With harmonic transition-state theory on optB88-vdW//rev-vdW-DF2, we obtain for the dissociation of adsorbed CH3CH2I into C2H5* and I* on Rh(111) bearing 1.3 hexafluoroacetylacetonate per nm² (1.57 nm² cell, hfac: hexafluoroacetylacetonate) (remark: the same calculation in rev-vdW-DF2 missed its lab check on clean surfaces' barriers; any barrier to entering the layer is left out; further bonds break past the saddle) a log10 of the reaction probability per collision from the gas (300 °C, if the layer doesn't block it) of 0.0.

With harmonic transition-state theory on RPBE//rev-vdW-DF2, we obtain for the dissociation of adsorbed CH3OH into adsorbed CH3O and H on CO-precovered Ru(0001) (5.9 CO per nm²) (cell cross-section 1.02 nm^2) (remark: any barrier to entering the layer is left out) a log10 of the reaction probability per collision from the gas (300 °C, if the layer doesn't block it) of -11.6.